First-principles data

SOGGA run on monoclinic TiSn2TaSe6S2 (Pm, No. 6) (remark: doubtful: it includes the strain energy of another functional's geometry) finished: ΔH_mix relative to TiSn2TaS8 (P2/m) and TiSn2TaSe8 (P2/m) = -6.044 meV atom⁻¹